Calculated properties

Q: What does PET-OMat-S (machine-learned potential) give for SnZnCu2STe3 (#1)?
A: The Voigt–Reuss–Hill shear modulus is 21.79 GPa, the Young's modulus E in the Hill approximation is 57.03 GPa and the max. Γ phonon freq. (computed cell) is 268.7 cm^-1.

Q: What does MACE-MPA-0 (machine-learned potential) give for ordered PbSe0.5S0.5 (#123)?
A: The Voigt–Reuss–Hill shear modulus is 22.85 GPa, the Young's modulus E in the Hill approximation is 58.90 GPa, the enthalpy of mixing ΔH_mix from the Fm-3m end members PbS and PbSe is 7.361 meV atom⁻¹, the Poisson's ratio (Hill) is 0.289, the vL (polycrystal) is 3.190 km/s and the polycrystalline shear wave velocity is 1.738 km/s.

Task: estimate the MACE-MPA-0 (machine-learned potential) result for W2Ta2SeSTe6 (Pm).
Answer: Voigt–Reuss–Hill shear modulus 14.60 GPa, Young's modulus E in the Hill approximation 36.19 GPa, max. Γ phonon freq. (computed cell) 252.1 cm^-1, enthalpy of mixing ΔH_mix from the Pm end members WTaSeTe3 and WTaSTe3 4.211 meV atom⁻¹, Poisson's ratio (Hill) 0.240 and vL (polycrystal) 2.263 km/s

Task: estimate the PET-OMat-S (machine-learned potential) result for ScAl2B5N8 (Cm).
Answer: Voigt–Reuss–Hill shear modulus 114.8 GPa, Young's modulus E in the Hill approximation 297.8 GPa, max. Γ phonon freq. (computed cell) 973.7 cm^-1, Poisson's ratio (Hill) 0.297, vL (polycrystal) 10.78 km/s and polycrystalline shear wave velocity 5.786 km/s

Task: estimate the EAM (force field) result for Ta3WMo2 (Amm2).
Answer: Voigt–Reuss–Hill shear modulus 95.24 GPa, Young's modulus E in the Hill approximation 251.7 GPa and Poisson's ratio (Hill) 0.321

Task: estimate the PET-OMAD-S (machine-learned potential) result for Zn8SeS3Te4 (#119).
Answer: Voigt–Reuss–Hill shear modulus 27.63 GPa, Young's modulus E in the Hill approximation 71.56 GPa, max. Γ phonon freq. (computed cell) 274.3 cm^-1, enthalpy of mixing ΔH_mix from the P-4m2 end members Zn2SeTe and Zn2STe 1.520 meV atom⁻¹, Poisson's ratio (Hill) 0.295 and vL (polycrystal) 4.247 km/s

Q: What does MACE-MPA-0 (machine-learned potential) give for AlGaSc2S6 (#146)?
A: The Voigt–Reuss–Hill shear modulus is 31.83 GPa, the Young's modulus E in the Hill approximation is 84.74 GPa, the elastic stiffness c11 is 128.2 GPa, the elastic stiffness c12 is 68.73 GPa, the elastic stiffness c13 is 55.20 GPa and the elastic stiffness c33 is 137.2 GPa.

Task: estimate the rigid-ion Morse (force field) result for ZnMgGe4O10 (#38).
Answer: Voigt–Reuss–Hill shear modulus 88.40 GPa, Young's modulus E in the Hill approximation 229.0 GPa, max. Γ phonon freq. (computed cell) 934.0 cm^-1, enthalpy of mixing ΔH_mix from the Cmcm end members MgGe2O5 and ZnGe2O5 0.188 meV atom⁻¹, Poisson's ratio (Hill) 0.295 and vL (polycrystal) 7.618 km/s